Task: estimate the HSE06 ΔSCF on r²SCAN+rVV10 geometries result for a surface Hf atom (bonded to 6 O, and to O of the adsorbate; 3.2 Å below the adsorbate-free surface's top heavy atom) beside reacted HCOOH (split into CHO2 (on Hf) and H (on O)) on amorphous HfO2 with 6.7 OH per nm² (coverage 0.84 per nm²) (remark: its lab check passed, but had no case like this; one small patch, and a learned potential made the glass; its calibration, in a metal, may not carry over; other products may be lower; less sure for a transition metal in a compound).
Answer: Hf 4f7/2 BE (vs. E_vac of the adsorbate-free surface, one-point calibration to experiment) 20.71 eV